Calculated properties

[PET-MAD-S 1.6 (machine-learned potential)] CaMoS4 (space group I41/a): G_Hill = 16.12 GPa, Hill-averaged Young's modulus = 42.88 GPa, C11 = 69.99 GPa, C12 = 32.77 GPa, C13 = 30.73 GPa, C33 = 53.75 GPa
[EAM (force field)] W5Ag3 (space group No. 12): G_Hill = 87.06 GPa, Hill-averaged Young's modulus = 233.3 GPa, νH = 0.340, longitudinal acoustic velocity (polycrystalline average) = 4.857 km s⁻¹, transverse acoustic velocity vT in polycrystalline form = 2.392 km s⁻¹, θD from the mean sound velocity = 311.3 K